{"formula": "Pt3InSb", "sg": "P-6m2", "xc": "HSE06 hybrid DFT", "volume per atom [Å³/atom]": 19.0}
{"formula": "CaBe5P4", "sg": "P-3m1", "xc": "PET-OMat-S (machine-learned potential)", "elastic stiffness coefficient c11 [GPa]": 140.7, "elastic stiffness coefficient c12 [GPa]": 82.49, "elastic stiffness coefficient c13 [GPa]": 36.36, "elastic stiffness coefficient c33 [GPa]": 186.4, "elastic stiffness coefficient c44 [GPa]": -80.02}
{"formula": "NaAg2YCl6", "sg": "R-3", "xc": "DFT (PBEsol)", "remark": "without LO-TO splitting", "highest-frequency Γ mode without LO–TO splitting [1/cm]": 255}
{"formula": "Mo2PtRh", "sg": "P4/mmm", "xc": "DFT (PBEsol)", "θ_D from elastic constants [K]": 470.6}
{"formula": "MgBi2Te4", "sg": "R-3m", "xc": "HSE06+D3(BJ)", "volume per atom [Å³/atom]": 30.2}
{"formula": "AgYPd2", "sg": "P4/mmm", "xc": "HSEsol", "lowest zone-centre optic mode frequency (negative when imaginary) [1/cm]": 111.2}
{"formula": "AlB3N4", "sg": "P-4m2", "case": "+2.4% equibiaxial strain in (001)", "xc": "SG4", "strain energy [meV atom⁻¹]": 15.67, "average in-plane stress (tensile positive) [GPa]": 15.02}
{"formula": "Cd3Hg3S2Se4", "sg": "P-3m1", "case": "lattice parameters set to Cd3Sn3S2Se4 values", "xc": "DFT (PBEsol)", "lowest zone-centre optic mode frequency (negative when imaginary) [1/cm]": -85.04}
{"formula": "Pt7Sb", "sg": "Fm-3m", "xc": "GFN1-xTB (tight binding)", "volume per atom [Å³/atom]": 15.8}
{"formula": "ordered SbSeBr0.25Cl0.75", "sg": "P3m1", "xc": "r2SCAN+D3(BJ)", "remark": "without LO-TO splitting", "highest-frequency Γ mode without LO–TO splitting [1/cm]": 223}
{"formula": "Au3Ag2", "sg": "C2/m", "case": "(001) in-plane biaxial strain of +2.4%, no out-of-plane cell relaxation", "xc": "r2SCAN meta-GGA", "mean NN distance [Å]": 2.921, "min. Ag–1NN distance [Å]": 2.939, "longest Ag–X distance (X = first-shell neighbor) [Å]": 2.981}
{"formula": "Rb3AuI2", "sg": "I4/mmm", "xc": "PET-MAD-S 1.6 (machine-learned potential)", "elastic stiffness coefficient c44 [GPa]": 2.89, "Poisson's ratio from the Hill-averaged bulk and shear moduli": 0.264, "speed of sound (longitudinal, polycrystalline) [km s⁻¹]": 2.080, "transverse wave speed c_T in a polycrystalline solid [km s⁻¹]": 1.179, "θ_D from elastic constants [K]": 107.5}
{"formula": "NiAs-type magnesium selenide", "case": "-1.5% equibiaxial strain in (0001)", "xc": "r2SCAN meta-GGA", "remark": "without LO-TO splitting", "highest-frequency Γ mode without LO–TO splitting [1/cm]": 379}
{"formula": "ordered In0.25Al0.75As0.5Sb0.5", "sg": "R3m", "xc": "PET-OMAD-S (machine-learned potential)", "compression modulus [GPa]": 55}
{"formula": "Nb4Au3", "sg": "P6/mmm", "xc": "DFT (PBEsol)", "remark": "without LO-TO splitting", "highest-frequency Γ mode without LO–TO splitting [1/cm]": 269}
{"formula": "rhombohedral trinickel disulphide", "xc": "HISS", "lowest zone-centre optic mode frequency (negative when imaginary) [1/cm]": 187.5}
{"formula": "MgZr3N", "sg": "Pmmm", "case": "(100) in-plane biaxial strain of -3.6%, no out-of-plane cell relaxation", "xc": "r2SCAN meta-GGA", "lowest zone-centre optic mode frequency (negative when imaginary) [1/cm]": 146.0}
{"formula": "Ti2SiC", "sg": "P6_3/mmc", "xc": "DFT (PBEsol)", "mean density of states in a window of roughly ±0.2 eV centred on E_F [states/eV per atom]": 0.374}
{"formula": "ordered In0.6Ga0.4P0.8Sb0.2", "sg": "R3m", "xc": "r2SCAN meta-GGA", "remark": "without LO-TO splitting", "highest-frequency Γ mode without LO–TO splitting [1/cm]": 359}
{"formula": "Fr2KIBr2", "sg": "C2/m", "xc": "PET-MAD-S 1.6 (machine-learned potential)", "transverse wave speed c_T in a polycrystalline solid [km s⁻¹]": 1.080, "θ_D from elastic constants [K]": 97.79}
{"formula": "InAl3P4", "sg": "P-4m2", "case": "at 0.5 GPa", "xc": "evGW0@r2SCAN", "calculated min. direct gap [eV]": 2.420}
{"formula": "TiIn3N4", "sg": "Pm", "xc": "HSE06 hybrid DFT", "mean density of states in a window of roughly ±0.2 eV centred on E_F [states/eV per atom]": 0.297, "Hill shear modulus [GPa]": 44.67, "E_Hill [GPa]": 120.7, "Poisson's ratio from the Hill-averaged bulk and shear moduli": 0.351, "speed of sound (longitudinal, polycrystalline) [km s⁻¹]": 5.589, "transverse wave speed c_T in a polycrystalline solid [km s⁻¹]": 2.675}
{"formula": "V3Cu2", "sg": "I4/mmm", "case": "at a pressure of 4 GPa", "xc": "HSE06 hybrid DFT", "lowest zone-centre optic mode frequency (negative when imaginary) [1/cm]": 124.8}
{"formula": "ordered Sr0.5Ca0.5Cd2O3", "sg": "C2", "xc": "DFT (PBEsol)", "remark": "doubtful", "orientationally averaged electronic relative permittivity ε_r,∞": 5.567, "mean long-wavelength refractive index": 2.360}